DFT results

| formula | symmetry | case | method | remark | result | lab value |
|---|---|---|---|---|---|---|
| (105) W2Si3 surface | I4/mmm | - | r2SCAN | - | surface energy σ 1.83 J/m2 | - |
| MgBe2F6 | I4/mmm | - | HSE06 | - | calculated minimum vertical gap between the valence and conduction bands 9.28 eV; crystal density 1.33 g/cm^3; energy relative to competing phases 43 meV/atom | - |
| Sc3B5Sb | P-6m2 | - | r2SCAN | - | formation energy per atom -0.80 eV per atom | - |
| Sr6HfO8 | Fm-3m | - | r2SCAN | - | bulk modulus B0 94 GPa | - |
| MnFe6Co | R-3m | - | r2SCAN | - | shear elastic modulus 91 GPa; Young's modulus of elasticity 231 GPa | - |
| (010) α-TiO surface | C2/m | - | r2SCAN | - | work function Φ 2.67 eV | TiO (phase not stated): work function 4.7 eV (photoemission spectroscopy) |
| PtMo2N3 | P-6m2 | - | r2SCAN | - | V/N 10.9 Å^3/atom | - |
| YSn4Te2 | P-3m1 | (0001) surface | r2SCAN | - | surface energy σ 0.03 J/m2 | - |
| CsGaS2-mC16 | - | - | QSGW | - | QSGW direct band gap 5.92 eV | - |
| PrCoB4 | I4/mmm | - | r2SCAN | - | shear elastic modulus 159 GPa; Young's modulus of elasticity 373 GPa | - |
| RhGeP | P2_1/c | - | r2SCAN | - | V/N 15.7 Å^3/atom | - |
| CuAl2SiO6 | P1 | - | r2SCAN+U | the magnetic order is undecided | maximum atomic magnetic moment μ_max 0.73 μ_B; saturation magnetisation μ_0M_s 0.14 T; energetic preference for ferromagnetism over the lowest-lying alternative ordering 0.0 meV per magnetic atom | - |